First-principles data

an O vacancy with added 2 F near the interface of SiO2 on Si0.75Ge0.25(001) strained to Si, 0.3 Å into the Si0.75Ge0.25 from interface 1; TASK (remark: one site in one model; shallow levels aren't counted; includes a wider rearrangement of the stack); stable charge state across the Si0.75Ge0.25 band gap 0.00 e